First-principles data

HSE06 predicts that a neutral Au vacancy defect (Vac_Au) in La2AuCu2 (P4/mbm) (30-atom supercell, elemental reference states) (remark: doubtful: it includes the strain energy of another functional's geometry) has a formation enthalpy of 2.1 eV. optB88-vdW gives a neutral Sb vacancy defect (Vac_Sb) (4-fold site) in LaIrRhSb2 (P4/nmm) (30-atom supercell, elemental reference states) (remark: doubtful: it includes the strain energy of another functional's geometry) a formation enthalpy of 1.4 eV. r2SCAN predicts that a neutral Cu vacancy defect (Vac_Cu) (site 2 of 2) in MgAgCu2 (I-4m2) (32-atom supercell, elemental reference states) has a formation enthalpy of 0.6 eV. r²SCAN+SOC gives a neutral N vacancy (site 5 of 7) in InGa7N7As (Pm) (32-atom cell, from the pure elements) (remark: doubtful: it includes the strain energy of another functional's geometry) a formation enthalpy of 3.5 eV. SevenNet-0 (machine-learned potential) predicts that a neutral Ag vacancy in Ag2IrF6 (P-31m) (27-atom cell, from the pure elements) has a formation enthalpy of 0.4 eV. rVV10 predicts that a neutral Na interstitial in NaAgCl6 (P-1) (32-atom cell, from the pure elements) has a formation enthalpy of -3.4 eV. HSE06 predicts that a neutral Ta-on-V antisite (site 3 of 4) in HfTa3V8 (P3m1) (36-atom cell, from the pure elements) (remark: doubtful: it includes the strain energy of another functional's geometry) has a formation enthalpy of 0.3 eV. SevenNet-0 (machine-learned potential) gives a neutral O interstitial defect (O_i) in Mg3RhCu2 (P-3m1) (36-atom supercell, elemental reference states) a formation enthalpy of -1.5 eV. r2SCAN gives a neutral Zr vacancy defect (Vac_Zr) (next to 3 C and 3 N) in Zr3NbC2N2 (P-6m2) (32-atom supercell, elemental reference states) a formation enthalpy of 5.6 eV. optPBE-vdW predicts that a neutral Ir vacancy defect (Vac_Ir) in Zr4IrPt (P4/mcc) (24-atom supercell, elemental reference states) (remark: doubtful: it includes the strain energy of another functional's geometry) has a formation enthalpy of 3.3 eV. r2SCAN gives a neutral Na vacancy in Na2PbGeSe4 (Cm) (32-atom cell, from the pure elements) a formation enthalpy of 2.8 eV. HSE06 predicts that a neutral Mo antisite on the W site (Mo_W) (site 2 of 3) in W7Mo5 (Cmmm) (Mo-rich case, periodic cell with 24 atoms) (remark: doubtful: it includes the strain energy of another functional's geometry) has a formation enthalpy of 0.0 eV. r²SCAN+SOC gives a neutral Ca antisite on the Au site (Ca_Au) in CaAu2Ge2 (I4/mmm) (25-atom supercell, elemental reference states) (remark: doubtful: it includes the strain energy of another functional's geometry) a formation enthalpy of -0.5 eV. HSE06 predicts that a neutral I self-interstitial (I_i) in ScPbIO6 (P312) (27-atom supercell, elemental reference states) (remark: doubtful: it includes the strain energy of another functional's geometry) has a formation enthalpy of 4.1 eV. PBEsol predicts that a neutral Mo-on-Fe antisite (site 2 of 4) in Mo3RuFe8 (P3m1) (36-atom cell, from the pure elements) has a formation enthalpy of 0.5 eV. rMS-RPBEl predicts that a neutral Pt vacancy (4-fold site) in Ba2Pt3PdGe4 (P-4m2) (30-atom cell, from the pure elements) (remark: doubtful: it includes the strain energy of another functional's geometry) has a formation enthalpy of 1.5 eV. vdW-DF2 gives a neutral Ga antisite on the Zr site (Ga_Zr) (11-fold site) in Zr5Ga2Sb (Fmmm) (32-atom supercell, elemental reference states) (remark: doubtful: it includes the strain energy of another functional's geometry) a formation enthalpy of 0.9 eV. HSE06 predicts that a neutral Y vacancy defect (Vac_Y) (site 1 of 2) in Y3MoC3 (Cmcm) (28-atom supercell, elemental reference states) (remark: doubtful: it includes the strain energy of another functional's geometry) has a formation enthalpy of 4.2 eV. r2SCAN gives a neutral Pt vacancy defect (Vac_Pt) (8-fold site) in SrPt5 (P6/mmm) (Sr-rich case, periodic cell with 36 atoms) a formation enthalpy of 1.3 eV. r²SCAN+rVV10 predicts that a neutral Zr vacancy (site 2 of 4) in Zr4Mo4CN7 (Pm) (32-atom cell, from the pure elements) has a formation enthalpy of 2.8 eV. SevenNet-l3i5 (machine-learned potential) predicts that a neutral Cs vacancy (next to 1 H) in Cs4TeHI (I4mm) (35-atom cell, from the pure elements) has a formation enthalpy of 1.7 eV. PBEsol gives a neutral Pd antisite on the Mg site (Pd_Mg) (next to 2 Ca, 9 Mg and 1 Pd) in CaMg11Pd (P-1) (26-atom supercell, elemental reference states) a formation enthalpy of -1.3 eV. r2SCAN predicts that a neutral In vacancy defect (Vac_In) (site 2 of 2) in In3AlN2P2 (Pmm2) (32-atom supercell, elemental reference states) has a formation enthalpy of 4.6 eV. r²SCAN+D3(BJ) gives a neutral Nb vacancy defect (Vac_Nb) (site 1 of 4) in Nb15Ru (Pm-3m) (Nb-rich case, periodic cell with 32 atoms) a formation enthalpy of 3.5 eV. OFR2 gives a neutral Al-on-Ir antisite in Ti3Ir2NiInAl2 (Amm2) (27-atom cell, from the pure elements) (remark: doubtful: it includes the strain energy of another functional's geometry) a formation enthalpy of 1.6 eV. PET-OMAD-S+D3(BJ) (machine-learned potential) predicts that a neutral In vacancy defect (Vac_In) (site 2 of 5) in In5GaSe6 (P3m1) (36-atom supercell, elemental reference states) has a formation enthalpy of 2.1 eV. PBEsol gives a neutral Ni self-interstitial (Ni_i) in BaIrNiAs2 (I-4m2) (25-atom supercell, elemental reference states) a formation enthalpy of 1.1 eV. PBEsol gives a neutral Fe vacancy defect (Vac_Fe) (next to 13 Fe and 1 Rh) in Fe7Rh (R-3m) (Fe-rich case, periodic cell with 32 atoms) a formation enthalpy of 2.2 eV. PBEsol predicts that a neutral Al antisite on the Pt site (Al_Pt) (site 2 of 3) in Y2Pt4Al3Ge (P-4m2) (30-atom supercell, elemental reference states) has a formation enthalpy of 1.4 eV. PET-OMAD-S (machine-learned potential) gives a neutral Cu vacancy in TiCu4ZnAl2 (P4/mmm) (32-atom cell, from the pure elements) a formation enthalpy of 0.8 eV. HSE06 predicts that a neutral Rh self-interstitial (Rh_i) in Y6RhTe2 (P31m) (27-atom supercell, elemental reference states) (remark: doubtful: it includes the strain energy of another functional's geometry) has a formation enthalpy of -0.5 eV. HSE06 predicts that a neutral O vacancy (site 1 of 4) in LaTi2AlO6 (Pmc21) (40-atom cell, from the pure elements) (remark: doubtful: it includes the strain energy of another functional's geometry) has a formation enthalpy of 5.2 eV.